amorphous InGaZnO4 of low density (4.75 g/cm³), O atom (bonded to 2 Ga and 1 Zn at 1.81 to 1.93 Å), defect-free, quenched sample 4; r²SCAN with semicore states (remark: such values missed their lab check; a learned potential made the glass); ¹⁷O C_Q 4.35 MHz